Simulation summary

LaCu2InO4 (P-3m1, trigonal)
functional: HSE
lattice parameter a: 3.596 Å
lattice parameter c: 11.44 Å
ρ: 5.763 g cm⁻³
⟨dNN⟩: 1.944 Å
minimum interatomic distance: 1.814 Å

CaZnTeO5 (C2/c)
functional: r²SCAN
lattice parameter a: 6.670 Å
b: 9.223 Å
lattice parameter c: 7.409 Å

Ba2In6Sn (P-3m1, trigonal)
functional: r²SCAN
lattice parameter a: 6.863 Å
lattice parameter c: 6.690 Å
ρ: 6.586 g cm⁻³
⟨dNN⟩: 3.168 Å
minimum interatomic distance: 3.004 Å

V2Sn2S5Se3 (Pm)
functional: r2SCAN+D3(BJ)
lattice parameter a: 6.359 Å
b: 3.512 Å
lattice parameter c: 11.61 Å